Simulation summary

When TaNbCo4Ga2 in #123 is calculated with MACE-MPA-0 (machine-learned potential), the energy relative to the composition-weighted average of TaCo2Ga and NbCo2Ga in their Fm-3m forms is -1.160 meV/atom.